Simulation summary

Crystal  Symmetry  System  Method  Remark  Result
SnSi2  I-4m2  (100) surface, 8.2 Å film, hydrogen-capped  DFT-PBEsol  -  surface energy relative to the bulk and H2 molecules 0.227 J/m²
iron orthoniobate  No. 22  Co substitutional on Fe (Co$_{\mathrm{Fe}}$), 1 of 6 replaced  DFT-PBEsol  -  net spin moment of the cell 1 μB; largest spin moment on one atom 3.660 μB
TaWS$_{4}$ (tantalum tungsten sulfide)  No. 187  As substitutional on S (As$_{\mathrm{S}}$) (next to 3 Ta), 1 of 16 replaced  PBE+D3(BJ)  -  substitution energy 2.4 eV
ScYAlN3  P3m1  -  DFT-PBEsol  doubtful: it includes the strain energy of another functional's geometry  formation energy -1.7 eV/atom
beta-Ge3N4  P63/m  V substituting for Ge, 1 in 12  optB86b-vdW+U  -  net spin moment of the cell 1 μB; largest spin moment on one atom 0.997 μB
Al$_{3}$GaTe$_{3}$Se  No. 71  -  DFT-r2SCAN  -  density of states within about 0.4 eV of the Fermi level 0.354 states/eV per atom
In$_{4}$NAs$_{3}$  No. 160  (11$\bar{2}$0) facet, 10.2 Å thick  DFT-PBEsol  -  electron affinity 4.4 eV
zinc-blende cuprous chloride  No. 216  (110) facet, 7.5 Å thick  PET-OMAD-S (machine-learned potential)  -  surface energy 0.0 J/m2